Crystal & System & Functional & Remark & Shortest bond length Ni-Si [Å] & Longest bond length Ni-Si [Å] & Bond length Ni-Cl (to the adsorbate) [Å] & Bond length Ni-Ta (to the adsorbate) [Å] \\
\hline
NiSi(010) (clean surface, Pnma indexing, b = shortest axis) & surface Ni atom (bonded to 4 Si, and to Cl and Ta of the adsorbate; 0.4 Å above the adsorbate-free surface's top heavy atom) beside reacted TaCl5 (split into Cl3Ta (on Ni and Si) and 2 × Cl (on Si)), θ = 0.89 nm⁻² & r2SCAN+rVV10 & the thin slab distorts; the surface is metastable, as it has a lower form; other products may be lower & 2.27 & 2.40 & 2.39 & 2.86 \\